Relaxed structures from a DFT study of Ag on Al's site in GaAl7N8 (Cm)

They can include metastable forms and reference structures, such as a clean host or a free molecule. Learned potentials proposed many of the starting structures, and made any amorphous part.

A periodic cell (AgAl27Ga4N32, charge +2), relaxed in DD-RSH-CAM:
64
Lattice="-5.0094 -6.2314 -5.3961 5.0094 -6.2314 5.3961 -5.0098 -6.2314 5.3975" pbc="T T T"
Al -5.024 -7.835 -2.721
Al -2.521 -9.374 -1.765
N -4.388 -9.333 -1.829
N -4.531 -6.222 -1.732
Ag -2.425 -6.221 -1.72
Al -5.001 -12.453 -0.006
N -6.972 -9.325 -0.005
Ga -5.024 -9.34 0.006
N -1.91 -9.326 0.008
Al -0.003 -9.325 0.003
Ga 0.03 -6.222 0.036
N -1.908 -3.117 0.008
Al -0.002 -3.119 0.003
N -1.973 -6.222 0.262
Al -7.544 -10.901 0.807
N -4.375 -10.928 0.902
Al -2.491 -10.906 0.889
N 0.6 -10.864 0.916
N 0.602 -7.813 0.931
N 0.602 -4.632 0.932
N 0.599 -1.579 0.916
N -4.42 -7.768 0.952
Al -2.547 -7.847 0.988
Al -2.547 -4.596 0.988
N -6.845 -14.123 2.554
N -6.844 -10.783 2.553
Al -4.925 -14.017 2.669
N -1.903 -14.003 2.7
Al -4.925 -10.89 2.669
N -1.902 -10.903 2.7
Al -0.014 -10.84 2.675
Al -5.012 -7.784 2.729
N -1.9 -7.808 2.738
Al -0.004 -7.779 2.712
Al -0.004 -4.665 2.713
N -1.9 -4.637 2.738
N -4.418 -15.557 3.603
Al -2.513 -15.555 3.605
N -4.418 -12.454 3.571
Al -2.486 -12.453 3.616
Al -2.514 -9.352 3.606
N -4.419 -9.35 3.603
N 0.621 -9.342 3.567
Al 2.489 -9.302 3.631
N -4.389 -6.222 3.56
Al -2.494 -6.222 3.58
N 0.585 -6.222 3.594
Al 2.476 -6.222 3.604
N -1.919 -12.454 5.423
N -1.962 -9.35 5.391
Ga -0.014 -9.336 5.402
N -1.903 -6.222 5.374
N 3.057 -6.223 5.385
Ga 4.995 -6.221 5.385
Al -0.025 -12.454 5.512
Al -2.536 -7.774 6.203
Al -2.51 -14.019 6.314
Al -2.511 -10.888 6.314
N 0.589 -10.908 6.348
Al 2.518 -7.77 6.286
N 0.633 -7.746 6.298
N -1.902 -14.012 8.103
N -1.902 -10.894 8.102
Al -0.003 -10.89 8.125

A periodic cell (AgAl27Ga4N32, charge +2, net moment 2 μB), relaxed in DD-RSH-CAM:
64
Lattice="-5.0094 -6.2314 -5.3961 5.0094 -6.2314 5.3961 -5.0098 -6.2314 5.3975" pbc="T T T"
Al -5.04 -7.849 -2.731
Al -2.522 -9.42 -1.764
N -4.394 -9.339 -1.828
N -4.588 -6.222 -1.785
Ag -2.455 -6.222 -1.788
N -6.918 -12.453 0.014
Al -5.002 -12.454 0.006
N -1.956 -12.453 -0.005
N -6.965 -9.315 -0.008
Ga -5.023 -9.339 0.004
N -1.909 -9.337 0.01
Al 0.001 -9.329 0.003
N -1.91 -3.107 0.011
Al 0 -3.114 0.003
N -1.898 -6.222 0.294
Al -7.548 -10.878 0.818
N -4.386 -10.924 0.911
Al -2.5 -10.907 0.893
N 0.6 -10.865 0.917
N -4.41 -7.757 0.936
N 0.614 -7.819 0.935
N 0.614 -4.624 0.934
N 0.6 -1.579 0.917
Al -2.537 -7.857 0.983
Al -2.537 -4.587 0.982
N -6.842 -14.251 2.561
N -6.842 -10.655 2.561
Al -4.932 -14.042 2.682
N -1.918 -14.007 2.7
Al -4.932 -10.864 2.681
N -1.918 -10.9 2.7
Al -0.031 -10.826 2.666
Al -5.006 -7.774 2.725
N -1.896 -7.797 2.737
Al -0.001 -7.773 2.713
Al -0.002 -4.671 2.712
N -1.896 -4.646 2.737
N -4.407 -15.572 3.609
Al -2.512 -15.56 3.608
N -4.452 -12.453 3.561
Al -2.501 -12.454 3.604
N -4.407 -9.335 3.609
Al -2.511 -9.346 3.608
N 0.615 -9.336 3.568
Al 2.487 -9.255 3.632
N -4.38 -6.222 3.567
Al -2.491 -6.222 3.597
N 0.584 -6.221 3.602
Al 2.483 -6.222 3.599
Ga -4.942 -12.453 5.436
N -1.928 -12.453 5.407
N -1.956 -9.36 5.388
Ga -0.014 -9.336 5.4
Ga 4.994 -6.222 5.387
Al -0.038 -12.453 5.495
Al -2.538 -7.797 6.214
Al -2.504 -14.015 6.321
Al -2.504 -10.891 6.321
N 0.6 -10.917 6.332
N 0.623 -7.752 6.308
Al 2.51 -7.767 6.289
N -1.894 -13.988 8.106
N -1.894 -10.919 8.106
Al 0.003 -10.901 8.121

A periodic cell (AgAl27Ga4N32, charge +1, net moment 3 μB), relaxed in DD-RSH-CAM:
64
Lattice="-5.0094 -6.2314 -5.3961 5.0094 -6.2314 5.3961 -5.0098 -6.2314 5.3975" pbc="T T T"
Al -5.048 -7.833 -2.72
Al -2.507 -9.406 -1.778
N -4.388 -9.344 -1.836
N -4.665 -6.23 -1.793
Ag -2.51 -6.23 -1.808
N -6.915 -12.462 0.005
N -6.961 -9.328 -0.013
Ga -5.017 -9.345 -0.002
N -1.902 -9.346 0.004
N -1.902 -3.114 0.004
N -1.865 -6.23 0.258
Al -7.532 -10.891 0.841
N -4.382 -10.934 0.903
Al -2.5 -10.91 0.892
N 0.607 -10.874 0.921
N -4.403 -7.76 0.929
N 0.622 -7.832 0.931
N 0.622 -4.628 0.932
N 0.607 -1.587 0.92
Al -2.523 -7.845 0.957
Al -2.523 -4.615 0.957
N -6.817 -14.235 2.575
N -6.817 -10.688 2.575
Al -4.929 -14.039 2.686
N -1.927 -14.032 2.69
Al -4.929 -10.884 2.686
N -1.927 -10.891 2.69
Al -0.038 -10.858 2.676
Al -5.004 -7.782 2.716
N -1.893 -7.8 2.725
Al 0.004 -7.787 2.705
N -1.893 -4.66 2.725
Al 0.004 -4.674 2.705
N -4.403 -15.587 3.606
Al -2.512 -15.576 3.601
N -4.4 -12.462 3.558
Al -2.477 -12.462 3.598
N -4.403 -9.336 3.606
Al -2.512 -9.347 3.601
N 0.622 -9.348 3.56
Al 2.502 -9.285 3.618
N -4.378 -6.23 3.563
Al -2.486 -6.23 3.593
N 0.59 -6.23 3.595
Al 2.491 -6.23 3.597
Al -5.002 -15.573 5.399
Ga -4.937 -12.461 5.419
N -1.933 -12.462 5.418
N -1.952 -9.363 5.383
Al -5.002 -9.35 5.398
Ga -0.007 -9.347 5.394
Al 0.008 -6.23 5.396
N 3.058 -6.23 5.39
Ga 5.003 -6.23 5.39
Al -0.04 -12.461 5.458
Al -2.522 -7.801 6.237
Al -2.503 -14.025 6.315
Al -2.502 -10.898 6.315
N 0.607 -10.931 6.325
N 0.627 -7.758 6.299
Al 2.51 -7.781 6.288
N -1.892 -13.997 8.103
N -1.892 -10.926 8.103
Al 0.005 -10.909 8.112

A periodic cell (AgAl27Ga4N32, net moment 2 μB), relaxed in DD-RSH-CAM:
64
Lattice="-5.0094 -6.2314 -5.3961 5.0094 -6.2314 5.3961 -5.0098 -6.2314 5.3975" pbc="T T T"
Al -5.04 -7.826 -2.726
Al -2.497 -9.376 -1.79
N -4.382 -9.336 -1.837
N -4.665 -6.23 -1.804
Ag -2.472 -6.228 -1.759
N -6.961 -9.322 -0.02
Ga -5.015 -9.34 -0.001
N -1.902 -9.339 0.005
Ga 0.002 -6.231 0.044
N -1.902 -3.122 0.005
N -1.883 -6.231 0.303
Al -7.525 -10.89 0.846
N -4.38 -10.936 0.898
Al -2.498 -10.903 0.888
N 0.605 -10.871 0.909
N -4.401 -7.763 0.937
N 0.629 -7.835 0.936
N 0.629 -4.625 0.936
N 0.605 -1.589 0.909
Al -2.501 -7.803 0.963
Al -2.501 -4.658 0.962
N -6.83 -10.712 2.55
N -6.83 -14.211 2.551
Al -4.958 -14.028 2.68
N -1.924 -14.026 2.686
Al -4.96 -10.895 2.679
N -1.924 -10.897 2.686
Al -0.03 -10.865 2.669
Al -5.005 -7.788 2.714
Al 0 -7.795 2.706
Al 0 -4.666 2.707
N -1.893 -4.64 2.75
N -1.894 -7.821 2.751
N -4.411 -15.577 3.602
Al -2.516 -15.565 3.6
N -4.402 -12.462 3.568
Al -2.485 -12.461 3.6
Al -2.516 -9.358 3.601
N 0.628 -9.355 3.56
N -4.411 -9.346 3.601
Al 2.514 -9.316 3.605
N -4.376 -6.23 3.557
Al -2.478 -6.23 3.588
N 0.589 -6.231 3.591
Al 2.491 -6.23 3.595
Al -5.004 -15.566 5.397
N -1.921 -12.461 5.418
Al -5.004 -9.358 5.396
N -1.951 -9.369 5.378
Ga -0.005 -9.351 5.395
N -1.903 -6.23 5.391
Al 0.005 -6.23 5.391
N 3.058 -6.23 5.388
Al -0.017 -12.462 5.452
Al -2.516 -7.8 6.242
Al -2.5 -14.023 6.315
Al -2.501 -10.9 6.315
N 0.608 -10.929 6.333
N 0.629 -7.755 6.294
Al 2.511 -7.789 6.284
N -1.893 -13.999 8.108
N -1.893 -10.923 8.108
Al 0.005 -10.904 8.11
Ga -0.004 -12.461 10.783

A periodic cell (AgAl27Ga4N32, charge -1, net moment 1 μB), relaxed in DD-RSH-CAM:
64
Lattice="-5.0094 -6.2314 -5.3961 5.0094 -6.2314 5.3961 -5.0098 -6.2314 5.3975" pbc="T T T"
Al -5.024 -7.818 -2.706
Al -2.475 -9.362 -1.817
N -4.38 -9.346 -1.837
N -4.676 -6.23 -1.772
Ag -2.519 -6.23 -1.791
Al -2.475 -3.098 -1.817
Al -5.005 -12.461 0.002
N -6.962 -9.312 -0.034
Ga -5.017 -9.346 -0.002
N -1.898 -9.345 0.004
Ga -0.004 -6.23 0.016
N -1.898 -3.115 0.004
N -1.903 -6.23 0.283
Al -7.499 -10.877 0.884
N -4.372 -10.937 0.896
Al -2.495 -10.903 0.889
N 0.614 -10.871 0.92
N -4.408 -7.765 0.941
Al -2.509 -7.809 0.946
N 0.623 -7.829 0.932
Al -2.509 -4.651 0.946
N 0.623 -4.631 0.932
N 0.614 -1.59 0.92
N -6.813 -14.262 2.546
N -6.813 -10.661 2.546
Al -5.001 -14.042 2.677
N -1.917 -14.027 2.683
Al -5.001 -10.882 2.677
N -1.917 -10.896 2.683
Al -0.015 -10.874 2.69
Al -5.014 -7.789 2.719
N -1.895 -7.817 2.739
Al -0.001 -7.793 2.704
Al -0.001 -4.667 2.704
N -1.895 -4.643 2.739
N -4.401 -15.585 3.609
Al -2.515 -15.563 3.595
N -4.4 -12.462 3.556
Al -2.485 -12.461 3.599
Al -2.515 -9.36 3.595
N -4.401 -9.338 3.609
N 0.63 -9.345 3.56
N -4.374 -6.23 3.561
Al -2.477 -6.23 3.593
N 0.585 -6.23 3.594
Al 2.49 -6.23 3.6
Al -5 -15.571 5.4
N -1.934 -12.462 5.422
Al -5 -9.352 5.399
N -1.953 -9.38 5.362
Ga -0.008 -9.346 5.394
Ga -4.999 -6.23 5.397
N -1.901 -6.23 5.395
N 3.068 -6.23 5.393
Al -0.029 -12.462 5.452
Al -2.501 -14.022 6.32
Al -2.501 -10.901 6.32
N 0.602 -10.926 6.337
Al -2.489 -7.815 6.28
N 0.637 -7.755 6.292
Al 2.514 -7.788 6.286
N -1.9 -13.977 8.114
N -1.9 -10.946 8.114
Al -0.005 -10.903 8.115

A periodic cell (AgAl27Ga4N32, charge -2), relaxed in DD-RSH-CAM:
64
Lattice="-5.0094 -6.2314 -5.3961 5.0094 -6.2314 5.3961 -5.0098 -6.2314 5.3975" pbc="T T T"
Ga -4.999 -6.242 -5.384
Al -5.05 -7.809 -2.692
N -4.385 -9.354 -1.834
Al -2.475 -9.355 -1.812
N -4.871 -6.242 -1.78
Ag -2.62 -6.244 -1.817
Al -2.475 -3.129 -1.812
Ga -5.02 -9.352 0.002
N -1.902 -9.353 0.006
Al 0.005 -9.355 0.011
N -6.965 -9.325 -0.026
N -1.902 -3.13 0.007
Al 0.005 -3.129 0.011
N -1.849 -6.242 0.297
Al -7.497 -10.893 0.91
N -4.379 -10.95 0.892
Al -2.508 -10.905 0.891
N 0.611 -10.882 0.929
N 0.624 -7.854 0.943
N -4.406 -7.771 0.945
Al -2.495 -7.795 0.937
Al -2.494 -4.689 0.938
N 0.624 -4.63 0.943
N 0.611 -1.602 0.928
N -6.781 -14.283 2.551
N -6.782 -10.665 2.552
N -1.947 -14.078 2.667
Al -4.984 -14.038 2.695
Al -4.985 -10.909 2.695
N -1.947 -10.868 2.666
Al -0.041 -10.906 2.704
Al -5.02 -7.802 2.722
N -1.902 -7.824 2.749
Al -0.008 -7.809 2.707
N -1.901 -4.659 2.75
Al -0.007 -4.675 2.707
N -4.404 -15.606 3.621
Al -2.526 -15.584 3.6
N -4.339 -12.474 3.562
Al -2.379 -12.473 3.603
Al -2.527 -9.363 3.6
N 0.624 -9.361 3.563
N -4.405 -9.341 3.621
N -4.38 -6.242 3.568
Al -2.482 -6.242 3.599
N 0.581 -6.242 3.597
Al 2.488 -6.241 3.608
Ga -5 -12.473 5.404
Al -0.046 -12.473 5.43
N -1.956 -9.391 5.369
Ga -0.011 -9.364 5.399
N -1.907 -6.242 5.401
Al -0.003 -6.242 5.402
N 3.064 -6.242 5.402
N -1.957 -12.473 5.471
Al -2.51 -14.037 6.335
Al -2.51 -10.91 6.335
N 0.604 -10.945 6.341
Al -2.488 -7.823 6.306
N 0.631 -7.766 6.288
Al 2.502 -7.809 6.287
N -1.905 -13.992 8.129
N -1.904 -10.954 8.129
Al -0.009 -10.913 8.117

A periodic cell (AgAl27Ga4N32, charge -4), relaxed in DD-RSH-CAM:
64
Lattice="-5.0094 -6.2314 -5.3961 5.0094 -6.2314 5.3961 -5.0098 -6.2314 5.3975" pbc="T T T"
Al -5.101 -7.854 -2.677
Ag -2.573 -6.044 -1.934
Al -2.499 -3.266 -1.852
N -4.413 -9.367 -1.803
Al -2.503 -9.333 -1.788
N -7.034 -9.323 -0.082
N -1.905 -9.333 0.002
N -1.893 -3.152 -0.017
Al 0.014 -3.133 0.016
Ga -5.101 -9.407 0.093
N -1.86 -6.272 0.229
N -4.269 -10.995 0.837
Al -2.423 -10.91 0.894
N 0.555 -10.867 0.861
N 0.598 -7.853 0.936
Al -2.512 -7.8 0.938
Al -2.512 -4.718 0.878
Al -7.526 -10.935 1.045
N -4.421 -7.796 0.963
N 0.599 -4.633 0.963
N 0.599 -1.608 0.955
N -6.388 -10.218 2.29
N -6.789 -14.237 2.609
N -1.991 -14.145 2.609
Al -4.973 -14.019 2.697
Al 0.183 -10.994 2.749
Al -4.782 -10.866 2.669
N -1.913 -10.844 2.668
Al -5.099 -7.924 2.721
N -1.901 -7.802 2.739
Al -0.018 -7.792 2.702
N -1.934 -4.688 2.713
Al -0.04 -4.671 2.721
N -4.41 -6.286 3.548
N -4.435 -15.611 3.591
Al -2.564 -15.61 3.568
N -4.286 -12.475 3.561
Al -2.202 -12.488 3.617
Al -2.443 -9.354 3.627
N 0.575 -9.305 3.578
Al -2.514 -6.25 3.6
N 0.56 -6.226 3.593
Al 2.463 -6.229 3.622
N -0.187 -12.563 3.68
N -4.292 -9.324 3.696
Al -5.018 -15.577 5.385
Ga -4.991 -12.473 5.379
N -1.952 -9.373 5.428
Ga -0.018 -9.368 5.405
Ga -4.997 -6.255 5.397
N 3.079 -6.262 5.398
N -1.902 -6.239 5.395
Al 0.001 -6.242 5.397
Al -0.104 -12.509 5.481
N -2.01 -12.47 5.563
Al 2.491 -7.833 6.25
N 0.584 -10.966 6.346
N 0.62 -7.77 6.285
Al -2.534 -14.067 6.362
Al -2.536 -10.9 6.368
Al -2.5 -7.777 6.36
Al -0.031 -10.937 8.125
N -1.974 -13.963 8.165
N -1.926 -10.926 8.158
